Calculated properties

Q: What does r2SCAN+rVV10 with HSE06 band edges give for the BeO (101̄0)/YAlO₃ (110) interface?
A: The valence offset (film less substrate) is 0.771 eV and the conduction offset (film less substrate) is 3.01 eV.

Task: estimate the r2SCAN+rVV10 with HSE06 band edges result for Fm-3m CrN(100) on I4mm Pb2ZrTiO6(110) [perovskite (100)].
Answer: valence offset (film less substrate) 1.94 eV

Q: What does r2SCAN+rVV10 with HSE06 band edges give for Fm-3m LiF(100) on I4/mmm Cs2HgO2(001), fit 2?
A: The valence offset (film less substrate) is -5.35 eV and the conduction offset (film less substrate) is 3.09 eV.

Q: What does r2SCAN+rVV10 with HSE06 band edges give for the CdF₂ (110)/CuGaSe₂ (110) interface?
A: The valence offset (film less substrate) is -4.06 eV and the conduction offset (film less substrate) is -0.202 eV.

Q: What does r2SCAN+rVV10 with HSE06 band edges give for the SrHCl (001)/PrOI (001) interface (remark: 4f levels left out)?
A: The valence offset (film less substrate) is 0.203 eV and the conduction offset (film less substrate) is 0.924 eV.

Q: What does r2SCAN+rVV10 with HSE06 band edges give for the MgCl₂ (0001)/Zn₂SnO₄ (011) [spinel (111)] interface, lattice match 2?
A: The valence offset (film less substrate) is -1.03 eV and the conduction offset (film less substrate) is 3.15 eV.

Task: estimate the r2SCAN+rVV10 with HSE06 band edges result for Ia-3 Y2O3(110) on F-43m BN(110).
Answer: valence offset (film less substrate) -1.24 eV and conduction offset (film less substrate) -1.36 eV

Q: What does r2SCAN+rVV10 with HSE06 band edges give for the Mg₃Sb₂ (0001)/Sr₂Nb₂O₇ (010) interface?
A: The valence offset (film less substrate) is 4.02 eV and the conduction offset (film less substrate) is 0.481 eV.

Q: What does r2SCAN+rVV10 with HSE06 band edges give for Fm-3m BaF2(110) on P63/mmc GaS(0001)?
A: The valence offset (film less substrate) is -2.29 eV and the conduction offset (film less substrate) is 4.26 eV.

Q: What does r2SCAN+rVV10 with HSE06 band edges give for P-4m2 InGaSb2(100) [zincblende (110)] on F-43m ZnSe(110)?
A: The valence offset (film less substrate) is 1.32 eV and the conduction offset (film less substrate) is -0.911 eV.

Task: estimate the r2SCAN+rVV10 with HSE06 band edges result for the rhombohedral Al₂O₃ (0001)/hexagonal MoS₂ (0001) interface, lattice match 2.
Answer: valence offset (film less substrate) -1.51 eV and conduction offset (film less substrate) 5.24 eV

Q: What does r2SCAN+rVV10 with HSE06 band edges give for the NaI (110)/CdZnTe₂ (100) [zincblende (110)] interface, lattice match 2?
A: The valence offset (film less substrate) is -1.47 eV and the conduction offset (film less substrate) is 1.47 eV.

Task: estimate the r2SCAN+rVV10 with HSE06 band edges result for Fm-3m KF(100) on P-43m Cu3NbS4(110), fit 2.
Answer: valence offset (film less substrate) -4.11 eV and conduction offset (film less substrate) 1.71 eV

Q: What does r2SCAN+rVV10 with HSE06 band edges give for Fm-3m SrF2(110) on P21/c Ca3WO6(10-1)?
A: The valence offset (film less substrate) is -3.08 eV and the conduction offset (film less substrate) is 1.37 eV.

Task: estimate the r2SCAN+rVV10 with HSE06 band edges result for the AlInP₂ (100) [zincblende (110)]/Al₂TiO₅ (010) interface.
Answer: valence offset (film less substrate) 2.87 eV and conduction offset (film less substrate) 0.339 eV

Q: What does r2SCAN+rVV10 with HSE06 band edges give for Fm-3m PbSe(100) on P63/mmc MoTe2(0001), fit 2?
A: The valence offset (film less substrate) is 0.487 eV and the conduction offset (film less substrate) is -0.411 eV.

Task: estimate the r2SCAN+rVV10 with HSE06 band edges result for Fm-3m CaF2(110) on P-4m2 Ga2AsP(001) [zincblende (100)], fit 4.
Answer: valence offset (film less substrate) -6.01 eV and conduction offset (film less substrate) 1.72 eV

Q: What does r2SCAN+rVV10 with HSE06 band edges give for the Bi₄Si₃O₁₂ (100)/PbTe (100) interface?
A: The valence offset (film less substrate) is -3.21 eV and the conduction offset (film less substrate) is 1.24 eV.

Task: estimate the r2SCAN+rVV10 with HSE06 band edges result for the LiI (100)/SrP (101̄0) interface, lattice match 2.
Answer: valence offset (film less substrate) -2.30 eV and conduction offset (film less substrate) 1.53 eV

Task: estimate the r2SCAN+rVV10 with HSE06 band edges result for the CaTa₄O₁₁ (101̄2)/LaYO₃ (001) interface.
Answer: valence offset (film less substrate) -0.725 eV and conduction offset (film less substrate) -2.13 eV

Q: What does r2SCAN+rVV10 with HSE06 band edges give for P-3m1 ZrS2(0001) on P21/c As2S3(010)?
A: The valence offset (film less substrate) is -0.563 eV and the conduction offset (film less substrate) is -1.60 eV.

Q: What does r2SCAN+rVV10 with HSE06 band edges give for the TiO₂ (100) [P4₂/mnm]/FeSi (100) interface?
A: The valence offset (film less substrate) is -2.37 eV and the conduction offset (film less substrate) is -0.454 eV.

Task: estimate the r2SCAN+rVV10 with HSE06 band edges result for the NaBr (110)/TlI (010) interface, lattice match 3.
Answer: valence offset (film less substrate) -1.57 eV and conduction offset (film less substrate) 1.52 eV

Q: What does r2SCAN+rVV10 with HSE06 band edges give for the MgTa₂O₆ (100)/AuBr (001) interface?
A: The valence offset (film less substrate) is -3.01 eV and the conduction offset (film less substrate) is -1.07 eV.

Task: estimate the r2SCAN+rVV10 with HSE06 band edges result for the CoF₂ (100)/YScO₃ (001) interface.
Answer: valence offset (film less substrate) 0.426 eV and conduction offset (film less substrate) -0.910 eV

Task: estimate the r2SCAN+rVV10 with HSE06 band edges result for the BaZrO₃ (110)/BaBiO₃ (010) interface, lattice match 3.
Answer: valence offset (film less substrate) -1.92 eV and conduction offset (film less substrate) 2.17 eV

Task: estimate the r2SCAN+rVV10 with HSE06 band edges result for F-43m BAs(110) on Fd-3m Si(110), fit 2.
Answer: valence offset (film less substrate) 0.636 eV and conduction offset (film less substrate) 1.27 eV

Task: estimate the r2SCAN+rVV10 with HSE06 band edges result for the HfO₂ (001) [Pbca]/CaTe (100) interface.
Answer: valence offset (film less substrate) -3.74 eV and conduction offset (film less substrate) 0.243 eV

Q: What does r2SCAN+rVV10 with HSE06 band edges give for the ZnAl₂O₄ (110)/Si (110) interface?
A: The valence offset (film less substrate) is -3.26 eV and the conduction offset (film less substrate) is 1.67 eV.

Q: What does r2SCAN+rVV10 with HSE06 band edges give for the NaCl (110)/Ba₂ZnAs₂ (010) interface?
A: The valence offset (film less substrate) is -4.48 eV and the conduction offset (film less substrate) is 1.09 eV.

Task: estimate the r2SCAN+rVV10 with HSE06 band edges result for F-43m InAs(110) on R-3c Ba3W2O9(01-12).
Answer: valence offset (film less substrate) 3.32 eV and conduction offset (film less substrate) -1.31 eV

Q: What does r2SCAN+rVV10 with HSE06 band edges give for the hexagonal MoS₂ (0001)/ilmenite-type CaSnO₃ (0001) interface?
A: The valence offset (film less substrate) is 0.278 eV and the conduction offset (film less substrate) is -3.08 eV.